Computed values

## Pt-Au-Sn compound Pt2AuSn4 (R-3m, rhombohedral), substitutional gallium impurity at the tin site (6-fold site), on 1 of 16 sublattice sites
GGA-PBEsol results
density of states within about 0.4 eV of the Fermi level: 0.342 states/eV per atom

## TaW (P-1), (001) surface, 9.1 Å film
HSE06 results
remark: doubtful: it includes the strain energy of another functional's geometry
surface energy: 2.94 J/m²

## zirconium gallium nitride Zr4GaN3 (P63/mmc, hexagonal), neutral zirconium vacancy (3-fold site), 48 atoms/cell
HISS results
density of states within about 0.4 eV of the Fermi level: 0.246 states/eV per atom

## InGa4AsSb4 (Cm, monoclinic), neutral copper at an interstitial site, 30-atom cell, chemical potentials of the pure elements
MACE-MPA-0 (machine-learned potential) results
formation energy: 1.06 eV

## lutetium orthovanadate(001) slab (P2/c, monoclinic), 5.1 Å thick layer
GGA-PBEsol results
mean distance to the nearest neighbour: 1.802 Å
distance between the film's outermost nuclei: 4.459 Å
shortest distance between two atoms: 1.688 Å

## Cd2Hg3Te5 (Imm2)
PBEsol+D3 results
remark: doubtful: it includes the strain energy of another functional's geometry
formation energy: -0.14 eV per atom

## Nb-V-Fe compound NbVFe2 (P4/mmm, tetragonal), (110) face, 5.9 Å thick layer
LDA results
remark: doubtful
work function: 4.32 eV

## Pt5Al (P-62m), (10-10) surface, 16.6 Å film
MEAM (force field) results
surface energy: 2.15 J/m²

## Fe-Pt-Pd-Ni compound FePt2Pd2Ni3 (P2/m, monoclinic)
AM05 results
remark: doubtful: it includes the strain energy of another functional's geometry
formation energy: -0.01 eV per atom

## Nb-Pd compound NbPd4 (I4/m, tetragonal), (100) face, 15.6 Å thick layer
LDA results
work function: 4.81 eV

## Zr2Ni4AlSb (C2/m)
r2SCAN+rVV10 results
density of states within about 0.4 eV of the Fermi level: 0.502 states/eV per atom

## MnAu2Ag6 (C2/m), (001) surface, 6.0 Å film
GGA-PBEsol results
surface energy: 1.12 J/m²

## perovskite CaMoO3, substitutional indium impurity at the molybdenum site, on 1 of 8 sublattice sites
HSE06 results
remark: doubtful: the cells may differ in a second way, such as a distortion that only some of them made, so their differences needn't come from the stated change
density of states within about 0.4 eV of the Fermi level: 0.222 states/eV per atom

## Mn-Fe-Al compound MnFeAl12 (Amm2, orthorhombic), neutral aluminum vacancy (next to 9 Al and 2 Mn), 28-atom cell, chemical potentials of the pure elements
r²SCAN results
remark: doubtful: the cells may be in different spin or electronic states, so their differences needn't come from the stated change
formation energy: 1.55 eV

## Cu2Al2SSe3 (C2, monoclinic)
HSE06 results
calculated widest gap near the Fermi level: 2.461 eV
calculated gap between filled and empty levels: 2.461 eV

## In2SnGeGa2Te6 (Amm2, orthorhombic)
r2SCAN+SOC results
density of states within about 0.4 eV of the Fermi level: 0.388 states/eV per atom
energy of mixing from InGeGaTe3 and InSnGaTe3 in the I4mm structure: 5.120 meV/atom

## strontium silver copper silicide SrAgCuSi2 (I-4m2, tetragonal), substitutional zinc impurity at the silver site, on 1 of 5 sublattice sites
LDA results
remark: doubtful: it includes the strain energy of another functional's geometry
substitution energy: -0.15 eV

## Ag2SnSSe2 (Cmc21, orthorhombic)
HSE06 results
volume: 26.9 Å³ per atom

## Ta-Cr-Ga compound Ta3Cr8Ga (P3m1, trigonal), neutral chromium vacancy (site 1 of 4), 36 atoms/cell
r2SCAN+rVV10 results
density of states within about 0.4 eV of the Fermi level: 0.767 states/eV per atom

## La-Au-Ag compound La2Au4Ag3, thin (001)-oriented layer, film thickness ~7 Å, plane indexed on the ordered lattice, Cu replacing the outermost Au atoms
r²SCAN results
density of states within about 0.2 eV of the Fermi level: 0.582 states/eV per atom

## Mg3ZnCd2S4Se2 (P1)
r²SCAN results
volume: 24.0 Å³ per atom

## hafnium germanate (I41/a, tetragonal), substitutional iridium impurity at the germanium site, x_Ir = 25%
HSE06 results
calculated widest gap near the Fermi level: 1.909 eV
calculated gap between filled and empty levels: 1.909 eV
net spin moment of the cell: 1 μB
largest spin moment on one atom: 0.555 μB

## magnesium zinc gallium oxide MgZnGa4O8 (R3m, rhombohedral), neutral gallium vacancy (6-fold site), 56-atom cell, chemical potentials of the pure elements
optB88-vdW results
remark: doubtful: it includes the strain energy of another functional's geometry
formation energy: 8.75 eV

## ZrAu2Al (P63/mmc)
EAM (force field) results
lowest optical phonon at the zone centre (negative if imaginary): 39.95 cm⁻¹

## niobium molybdenum nitride NbMoN (P3m1, trigonal), substitutional tin impurity at the niobium site, on 1 of 9 sublattice sites
SevenNet-l3i5 (machine-learned potential) results
substitution energy: 1.18 eV

## W-Ni compound WNi7 (P-6m2, hexagonal), substitutional manganese impurity at the nickel site (site 3 of 3), on 1 of 21 sublattice sites
r2SCAN+rVV10 results
remark: doubtful: the cells may be in different spin or electronic states, so their differences needn't come from the stated change
substitution energy: -0.06 eV

## SrPdSb (P-6m2), (11-20) surface, 4.5 Å film
HISS+SOC results
density of states within about 0.2 eV of the Fermi level: 0.553 states/eV per atom

## scandium niobium boride ScNbB3 (Cmcm, orthorhombic), neutral boron interstitial, 50 atoms/cell
HSE06 results
density of states within about 0.4 eV of the Fermi level: 0.226 states/eV per atom

## Ba8Au2P2TeSeS2 (Pm, monoclinic)
r2SCAN0 results
calculated band gap: 1.80 eV

## Ca-Pd-Au compound CaPd4Au8 (C2/m, monoclinic), neutral gold vacancy (14-fold site), 26 atoms/cell
r²SCAN results
mean outward shift of the defect site's first shell of neighbours: -0.043 Å
largest shift of a host atom: 0.228 Å

## Mg-La-Y compound MgLa2Y (P4mm, tetragonal), (110) face, 10.4 Å thick layer
GGA-PBEsol results
density of states within about 0.2 eV of the Fermi level: 1.459 states/eV per atom

## GaAl2PSb2 (Cm, monoclinic)
GGA-PBEsol results
longitudinal speed of sound in a polycrystal: 5.025 km/s
transverse speed of sound in a polycrystal: 2.837 km/s
elastic Debye temperature: 318.2 K